Mg6InAl (P4/mmm)
functional: r²SCAN
bulk resistivity at room temperature: 6 uOhm cm

LiAu2ZnAl (P3m1)
functional: r²SCAN
bulk resistivity at room temperature: 11 uOhm cm

NiCu2 (P-3m1)
functional: GGA-PBEsol
bulk resistivity at room temperature: 3 uOhm cm

scandium monoantimonide (ScSb) (P63/mmc), at 1 GPa
functional: r²SCAN
bulk resistivity at room temperature: 21 uOhm cm